The reaction O-SiH3* + H → O-SiH2* + H2 (hydrogen abstraction by a radical; following O-H* + SiH3(NiPr2) → O-SiH3* + HNiPr2; the grafted Si is bonded to one O of the surface) on low-cristobalite SiO2(101) carrying 4.9 single (Q³) SiOH groups per 100 Å² (1.63 nm² supercell) was studied in transition-state theory on RPBE//r2SCAN+rVV10 (remark: not checked against measurements), where its decadic logarithm of the rate of passage over the barrier (s⁻¹ per empty site) starting from gas at 1 Torr and 100 °C equals 4.3, its decadic logarithm of the rate of passage over the barrier (s⁻¹ per empty site) starting from gas at 1 Torr and 200 °C equals 4.5, its decadic logarithm of the rate of passage over the barrier (s⁻¹ per empty site) starting from gas at 1 Torr and 300 °C equals 4.7 and its decadic logarithm of the rate of passage over the barrier (s⁻¹ per empty site) starting from gas at 1 Torr and 400 °C equals 4.8.

Within transition-state theory on RPBE//r2SCAN+rVV10, the reaction SnH4(g) → SnH3* + H* (dissociative adsorption) at neighbouring atoms of two dimers in one row (bare Si and bare Si) on 2×1-reconstructed clean Si(001) (2.36 nm² surface cell) (remark: r2SCAN+rVV10 missed its lab check on barriers; a barrierless path may exist; a state with two lone dangling bonds may have a lower, spin-polarized form) is found to have a decadic logarithm of the rate per available site in 1/s, from the gas phase over the barrier, at 1 Torr and 1000 °C of 2.4.